DFT results

orthorhombic GaAl2P3 in C222, #21 | PBEsol | formation energy: -0.52 eV/atom